Calculated properties

Formula, Case, Functional, Remark, Shortest N–C bond length [Å], N-C bond length (max) [Å], N–Hf bond length [Å], Height z (z = 0 at the top heavy atom of the adsorbate-free surface) [Å]
a-SiO₂ (4.1 OH/nm²), "N atom (in C8H20HfN2; bonded to 2 C and Hf; one of 2 alike) of the adsorbed product of the step O-H* + O-Hf(NEt2)3* → (O)2Hf(NEt2)2* + HNEt2 (earlier: Hf(NEt2)4 binds at O-H and loses NEt2 as HNEt2), adsorbed at a surface density of 0.69 × 10¹⁴ per cm²", r2SCAN+rVV10, "one small patch, and a learned potential made the glass; the surface is metastable, as it has a lower form; the product may have lower forms", 1.45, 1.46, 2.01, 0.6